DFT results

Crystal	Case	Functional	Remark	Integrated molar absorption coefficient summed over their IR stretching bands (before the step, field normal to the surface) [km/mol]
Si(110) covered with hydrogen except at the reacting site	those unreacted Si-H bonds that were held in place (8 per cell) around the step AsH3(g) → AsH2* + H* (at two bonded surface atoms (bare Si and bare Si)), 1.3 nm² supercell	finite-field PBEsol	not checked against measurements; each bond is taken as a local mode	57